Zn3SeTe2 (P3m1) was studied in PBE, where its elastic constant C13 equals 26.42 GPa, its elastic constant C33 equals 90.01 GPa, its elastic constant C44 equals 20.76 GPa, its Poisson's ratio (Hill average) equals 0.285, its longitudinal speed of sound in a polycrystal equals 3.840 km/s and its transverse speed of sound in a polycrystal equals 2.106 km/s.

cesium rubidium fluoride (Cs2RbF3) (I4/mmm) was studied in PBE, where its elastic constant C13 equals 12.26 GPa, its elastic constant C33 equals 38.78 GPa and its elastic constant C44 equals 8.52 GPa.

Within PBE+D3(BJ), Zr2S3Se (P3m1) is found to have an elastic constant C13 of 9.14 GPa, an elastic constant C33 of 46.21 GPa and an elastic constant C44 of 12.89 GPa.

lead aluminum tantalum oxide (Pb2AlTaO6) (P4/mmm) was studied in PBEsol, where its elastic constant C13 equals 118.1 GPa, its elastic constant C33 equals 300.6 GPa, its elastic constant C44 equals 108.7 GPa, its Poisson's ratio (Hill average) equals 0.258, its longitudinal speed of sound in a polycrystal equals 5.865 km/s and its transverse speed of sound in a polycrystal equals 3.349 km/s.

Within PBEsol, rhombohedral RbGeI3 is found to have an elastic constant C13 of 10.65 GPa, an elastic constant C33 of 20.25 GPa, an elastic constant C44 of 10.50 GPa, a Poisson's ratio (Hill average) of 0.254, a longitudinal speed of sound in a polycrystal of 2.520 km/s and a transverse speed of sound in a polycrystal of 1.448 km/s.

gamma-TiAl (P4/mmm) was studied in optB88-vdW, where its elastic constant C13 equals 84.54 GPa, its elastic constant C33 equals 170.1 GPa, its elastic constant C44 equals 107.3 GPa, its Poisson's ratio (Hill average) equals 0.255, its longitudinal speed of sound in a polycrystal equals 7.259 km/s and its transverse speed of sound in a polycrystal equals 4.160 km/s. Experiment gives TiAl (γ, P4/mmm) a Poisson's ratio of 0.238.

niobium molybdenum nitride (NbMoN2) (P-6m2) was studied in PW91, where its elastic constant C13 equals 192.5 GPa, its elastic constant C33 equals 591.1 GPa and its elastic constant C44 equals 99.30 GPa.

Within AM05, vanadium tantalum carbide (VTaC2) (P4/mmm) is found to have an elastic constant C13 of 114.9 GPa, an elastic constant C33 of 762.9 GPa and an elastic constant C44 of 186.0 GPa.